DFT results

At the WC level, the ScSb (11-20) surface (space group P6_3/mmc, no. 194) (10.2 Å thick film) shows a work function of 4.07 eV. According to vdW-DF2, a sheet of Nb2AgF12 (space group P-1) (1 layer) has a work function of 8.78 eV. At the GGA-PBEsol level, a (110) film of RhNiCuGa (about 8 Å thick, with Au for the outermost Cu) shows a work function of 5.16 eV. According to r²SCAN, the TaPd8 (100) surface (space group I4/mmm, no. 139) (8.2 Å thick film) has a work function of 4.70 eV. According to r²SCAN, the (110) surface of V4CrMn3 (space group P4/mmm) (4.0 Å film) has a work function of 4.67 eV. At the GGA-PBEsol level, the MgSc3Pd2 (110) surface (space group P4/mmm, no. 123) (4.7 Å thick film) shows a work function of 3.56 eV. At the rev-vdW-DF2 level, a sheet of PdTa2Te6 (space group C2/m, no. 12) (1-layer-thick film) shows a work function of 4.82 eV. At the GGA-PBEsol level, a (110) film of Fr3Bi (ca. 10 Å thick) shows a work function of 2.34 eV. According to r²SCAN, the (001) surface of CaLaSe2 (space group I41/amd) (11.9 Å film) (remark: doubtful) has a work function of 2.15 eV. According to r²SCAN, the TaRh3 (10-10) surface (space group P6_3/mmc, no. 194) (9.5 Å thick film) has a work function of 4.42 eV. According to r²SCAN, the Ba4PdAu (001) surface (space group C2/c, no. 15) (12.7 Å thick film) has a work function of 2.36 eV. According to optB88-vdW, the YRh2Zn4 (100) surface (space group P4_2/mnm, no. 136) (11.0 Å thick film) has a work function of 4.31 eV. At the EV93 level, the (11-20) surface of NiCu4Al2 (space group R3m) (5.3 Å film) shows a work function of 3.72 eV. According to r²SCAN, the La6RhCo2 (11-20) surface (space group P-31m, no. 162) (3.5 Å thick film) has a work function of 2.78 eV. At the r²SCAN level, the Y2IrNi (010) surface (space group Amm2, no. 38) (5.8 Å thick film) shows a work function of 3.69 eV. According to r²SCAN, the (010) surface of PtAuAg2 (space group C2/m) (4.2 Å film) has a work function of 4.61 eV.